Crystal; System; Method; Remark; Result
the gas-phase protolysis Ir(MeCp)(chd) + HBr → Ir(chd)Br + MeCpH; MeCpH: 1-methylcyclopentadiene, chd: 1,3-cyclohexadiene; PBE0-D3(BJ)//ωB97X-D3(BJ); the same calculation in ωB97M-V missed its lab check on transition metals' reaction enthalpies; reaction enthalpy ΔH_r (298 K) 85.3 kJ/mol
SiH2(OCH3)2(g) + SiH4(g) → 2 SiH3OCH3(g); -; PBE0-D3(BJ)//ωB97X-D3(BJ); not checked against measurements; reaction enthalpy ΔH_r (298 K) 29.5 kJ/mol
gas-phase proton-transfer reaction Ta(CH3O)2I3 + CH3OH → Ta(CH3O)3I2 + HI; -; ωB97M-V//ωB97X-D3(BJ); this method missed its lab check on transition metals' reaction enthalpies; "reaction enthalpy ΔH_r (298 K) -28.6 kJ/mol; Gibbs free energy change for the reaction at 100 °C and 1 bar -24.9 kJ/mol; Gibbs free energy change for the reaction at 200 °C and 1 bar -24.1 kJ/mol; Gibbs free energy change for the reaction at 300 °C and 1 bar -23.4 kJ/mol; Gibbs free energy change for the reaction at 400 °C and 1 bar -22.9 kJ/mol"
SiH3N(CH3)2 + Si2Cl6 → SiH3SiCl3 + SiCl3N(CH3)2 (silylation, gas phase); -; PW6B95-D3(BJ)//ωB97X-D3(BJ); not checked against measurements; reaction enthalpy ΔH_r (298 K) -35.1 kJ/mol